Simulation summary

Compound; System; Functional; Remark; Energy of the non-flat (heaped or upright) geometry referenced to the flat-lying geometry [eV]
5-atom Sn cluster adsorbed on H-passivated Si(100)-2×1, one H bonded to every dimer atom; no reaction with the surface; rev-vdW-DF2; "the same calculation in r2SCAN+rVV10 missed its lab check; rests on an intact structure that is metastable against reacting with the surface; the flat form isn't level"; -0.96